Calculated properties

formula; case; functional; remark; result
(0001) surface of graphite; one impact of a neutral 5 eV Ar atom, incident angle 45° (0° = normal), undeflected path 1.47 Å from one C and 0.92 Å from a second, both in the topmost layer, sample at 0 K; r2SCAN molecular dynamics; one trajectory, not a mean; "peak depth of the impinging Ar relative to the slab's highest atom (negative on the vacuum side) -2.01 Å; r_min(projectile–C) over the trajectory 2.35 Å"
AlBr2Cl on Al-terminated Al3Ti(110); -; r2SCAN+rVV10//rev-vdW-DF2; the same calculation in rev-vdW-DF2 missed its lab check; "ΔE_ads (negative for stable adsorption) -2.23 eV; E_form using solid Al and HBr, HCl and H2 gases as references -5.35 eV"
Sc-substituted wurtzite AlN (41.7% cation-site substitution); (0001) film, ε_xx = ε_yy = -1%, single SQS cell (Al28Sc20N48), single ferroelectric domain; DFT (r2SCAN); "not checked against measurements; functionals disagree widely"; piezoelectric constant e33 2.27 C m⁻²
amorphous InGaZnO4 (cooled at 270 K/ps); "O atom (bonded to 3 In and 1 Zn; 3.30 Å from the defect) at interstitial H (charge -1; as a hydroxyl; nearest metals Zn at 2.3 Å, In at 2.5 Å, In at 2.6 Å, In at 2.7 Å and In at 2.9 Å)"; HSE06 on r2SCAN geometries; "such values missed their lab check; a learned potential made the glass; metals trap two of the electrons, and in HSE06 such forms are almost never as stable as charge +1"; ¹⁷O quadrupolar coupling constant C_Q -2.82 MHz
alpha-Al2O3; O(i), spin-polarized, total moment 0 μB at charge state 0 and 1 μB at charge state -1; HISS; one charge is never the lowest (negative U); "mass-weighted lattice relaxation ΔQ between the 0 and -1 charge states 2.87 amu^½ Å; maximum atomic displacement between charge states 0 and -1 0.32 Å"
bare Ir(111) substrate; ordered monolayer of the thiol C8H18S (R-SH → RS* + ½ H2, R = octyl), 1-molecule cell, 3.93 molecules/nm²; rev-vdW-DF2; "this kind of calculation missed its lab check; such changes were mostly too negative"; ΔΦ -2.00 eV
the fcc Cu(111) / fcc Rh(111) junction; listed from the bottom up, matched at 13:12 surface cells, strained by up to 1.1%, each crystal's close-packed rows turned from the last one's by 16°; DFT-PBEsol; "the same calculation in r2SCAN missed its lab check; an idealized interface"; W_ad of the Cu/Rh interface with Cu below 3.48 J/m^2
Ru(0001) with 1.0 F per nm² on its terrace; etch step *RuF4 + *F → RuF5(g) (the Ru is an adatom, and takes F from the terrace), 1.01 nm² cell; RPBE//r2SCAN+rVV10; "not checked against measurements; its electronic state is in doubt; other bonds change too"; reaction energy excluding product desorption -0.01 eV
single gas-phase pair of neutral Cs and Bi atoms; lowest state found, referenced to the free atoms; scalar-relativistic r2SCAN; "not checked against measurements; lacks spin-orbit coupling, which matters here"; "interaction energy at a separation of 2 Å 10.46 eV; interaction energy at a separation of 2.2 Å 4.920 eV; interaction energy at a separation of 2.4 Å 2.211 eV; interaction energy at a separation of 2.6 Å 0.955 eV; interaction energy at a separation of 2.8 Å -0.091 eV; interaction energy at a separation of 3 Å -0.645 eV"
gas-phase ion-pair formation e⁻ + BaMe2 → BaMe⁺ + CH3⁻ + e⁻; -; r2SCAN-D4//ωB97X-D3(BJ); not checked against measurements; thermochemical threshold at 0 K 6.61 eV
Al on Hf's site in amorphous Hf41Si11N48; mean over sites; DFT (r2SCAN); a learned potential made the glass; "net atomic charge of Al from Bader analysis 2.21 e; V_Bader(Al) 5.9 Å3; m_Al 0.0 μ_B; nearest-neighbour distance from Al 1.91 Å"
dissociative attachment process e + PCl5 → Cl⁻ + PCl4 in the gas phase; -; B2GP-PLYP-D3(BJ)//ωB97X-D3(BJ); not checked against measurements; thermochemical threshold at 0 K -1.24 eV
amorphous In-Zn oxide (In:Zn = 1:3); "Zn atom (bonded to 4 O; 3.46 Å from the defect) at an O vacancy (charge 0; the missing O was bonded to 2 In and 2 Zn; nearest metals Zn at 1.6 Å, In at 2.0 Å, Zn at 2.2 Å, In at 2.6 Å and Zn at 2.7 Å)"; LAK on r2SCAN geometries; "such values missed their lab check; a learned potential made the glass; it may ionize in a larger cell"; electric quadrupole interaction constant C_Q(⁶⁷Zn) 20.8 MHz
AlMe2Cl adsorbed on bare rutile SnO2(110); coverage 0.78 per nm², intact; rev-vdW-DF2//r2SCAN+rVV10; "not checked against measurements; depends on the slab's thickness; at best metastable, as a reacted form is lower in r2SCAN+rVV10"; E_ads (vs. ½ [AlMe2Cl]2) -1.93 eV
the 180° domain wall on (010) in polar orthorhombic (Pca21) ZrO2; with the tetragonal pattern reversed and the polar layers in register, which is locally Pbca, strained across the polar axis by -1.5% along a and 0% along b; HSE06 on r2SCAN+rVV10 geometries; not checked against measurements; "calculated bandgap (of a single domain, on the supercell's k-mesh) 5.56 eV; calculated bandgap (with the walls, on the supercell's k-mesh) 5.49 eV; VBM position relative to the single-domain VBM -0.01 eV; CBO relative to a single domain -0.08 eV"
amorphous In-Ga-Zn oxide (In:Ga:Zn = 2:1:1); "O atom (bonded to 1 In, 1 Ga and 1 Zn; 3.92 Å from the defect) at an O vacancy (charge 0; the missing O was bonded to 3 In and 1 Ga; nearest metals In at 1.5 Å, In at 1.9 Å, Ga at 2.4 Å, In at 2.8 Å and Zn at 3.2 Å)"; DFT (r2SCAN); "such values missed their lab check; a learned potential made the glass; includes a lasting rearrangement of the glass"; "¹⁷O quadrupolar coupling constant C_Q 3.64 MHz; EFG asymmetry parameter η 0.22"